Calculated properties

LAK on r2SCAN geometries predicts that a Ga atom (bonded to 4 O at 1.80 to 1.88 Å) (the higher in coupling of 2 such) in a-GaZnO (Ga:Zn = 5:1) (melt-quench model no. 7, without defects) (remark: such values missed their lab check; a learned potential made the glass) has a C_Q(⁷¹Ga) of 13.6 MHz.
HSE06 on r2SCAN geometries predicts that a Ga atom (bonded to 4 O; 3.16 Å from the defect) at interstitial H (charge +1; as a hydroxyl; nearest metals Ga at 2.5 Å, In at 2.6 Å, Ga at 2.7 Å, In at 2.9 Å and Ga at 2.9 Å) in amorphous In-Ga-Zn-O (In:Ga:Zn = 2:3:1) (remark: such values missed their lab check; a learned potential made the glass) has a C_Q(⁷¹Ga) of 20.7 MHz.
LAK on r2SCAN geometries predicts that a Ga atom (bonded to 4 O at 1.80 to 1.94 Å) (the higher in coupling of 2 such) in amorphous In-Ga oxide (In:Ga = 1:5) (defect-free, quenched sample 5) (remark: such values missed their lab check; a learned potential made the glass) has a C_Q(⁷¹Ga) of 22.8 MHz.
HSE06 on r2SCAN geometries predicts that a Ga atom (bonded to 4 O; 2.70 Å from the defect) at an O vacancy holding two H (charge 0; as two H on metals; the missing O was bonded to 2 In and 1 Ga; nearest metals Ga at 1.7 Å, In at 2.2 Å, In at 2.2 Å, In at 3.6 Å and Ga at 3.7 Å) in a-InGaO (In:Ga = 1:1) (remark: such values missed their lab check; a learned potential made the glass) has a C_Q(⁷¹Ga) of -19.2 MHz.